Simulation summary

crystal & system & functional & calculated largest gap near E$_{F}$ [eV] & calculated HOMO-LUMO energy gap ΔE$_{HL}$ [eV] & experimental value \\
\hline
1T-TiS$_{2}$ & point defect Hf$_{\mathrm{Ti}}$, 1 in 9 & r2SCAN+D3(BJ)-ATM & 0.265 & 0.265 & undoped TiS2 (P-3m1): band gap 0.2 eV (approximate, degenerate semiconductor) \\